Simulation summary

At the harmonic transition-state theory on RPBE//rev-vdW-DF2 level, SiH4(ads) → SiH3(ads) + H(ads) on acetylacetonate-covered Rh(111) (1.3 ligands/nm²) (1.57 nm² cell, acac: acetylacetonate) (remark: the path may rise further; only an estimate, as no saddle converged; further bonds break past the saddle) shows a log10 of the reactive sticking probability at 300 °C, assuming no blocking by the layer of -3.6. According to harmonic transition-state theory on rev-vdW-DF2, HCHO* dissociation to CH2* and O* on the Ru(0001) surface with 1.9 preadsorbed EtCp ligands per nm² (cell cross-section 1.59 nm^2) (remark: this method missed its lab check on clean surfaces' barriers; any barrier to entering the layer is left out) has a log10 of the reactive sticking probability at 300 °C, assuming no blocking by the layer of -0.6. According to harmonic transition-state theory on RPBE//rev-vdW-DF2, the reaction MoCl4* → MoCl3* + Cl* on Mo(110) precovered with 7.1 CH3 per nm² (1.12 nm² cell) (remark: may be too fast, as any rise to the separated fragments isn't counted) has a log10 of the reactive sticking probability at 300 °C, assuming no blocking by the layer of -18.9. According to harmonic transition-state theory on rev-vdW-DF2, the reaction Ir(MeCp)(chd)* → Ir(cyclo[CH2CHCHCHCHCH])(MeCp)* + H* on Ir(111) precovered with 7.4 O per nm² (1.61 nm² cell, chd: 1,3-cyclohexadiene) (remark: this method missed its lab check on clean surfaces' barriers; any barrier to entering the layer is left out; may be too fast, as any rise to the separated fragments isn't counted) has a log10 of the reactive sticking probability at 300 °C, assuming no blocking by the layer of 0.0. According to harmonic transition-state theory on optB88-vdW//rev-vdW-DF2, RuO4* dissociation into RuO3* and O* on Al-terminated RuAl(100) with 22.3 preadsorbed Ru atoms per nm² (cell cross-section 1.07 nm^2) (remark: the same calculation in rev-vdW-DF2 missed its lab check on clean surfaces' barriers; the surface itself rearranges; the layer rearranges into a lower form than its reference; the layer is metastable; may be too fast, as any rise to the separated fragments isn't counted) has a log10 of the reactive sticking probability at 300 °C of 0.0. According to harmonic transition-state theory on optB88-vdW//rev-vdW-DF2, the reaction Ni(iPr-amd)2* → Ni(CH3CH(CH2)NC(CH3)NCH(CH3)CH3)(iPr-amd)* + H* on Al/Ni-terminated NiAl(110) precovered with 2.4 CH3 per nm² (1.64 nm² cell, iPr-amd: N,N'-diisopropylacetamidinate) (remark: the same calculation in rev-vdW-DF2 missed its lab check on clean surfaces' barriers; any barrier to entering the layer is left out; may be too fast, as any rise to the separated fragments isn't counted) has a log10 of the reactive sticking probability at 300 °C, assuming no blocking by the layer of -2.6. According to harmonic transition-state theory on r²SCAN+rVV10//rev-vdW-DF2, the reaction Al(CH3)2Cl* → Al(CH3)2* + Cl* on Al-terminated θ-CuAl2(001) precovered with 2.2 acac per nm² (1.83 nm² cell, acac: acetylacetonate) (remark: the same calculation in rev-vdW-DF2 missed its lab check on clean surfaces' barriers; the layer has a lower arrangement that the search missed; the saddle has no imaginary mode on a rigid slab; the surface itself rearranges; any barrier to entering the layer is left out; may be too fast, as any rise to the separated fragments isn't counted) has a log10 of the reactive sticking probability at 300 °C, assuming no blocking by the layer of -0.4.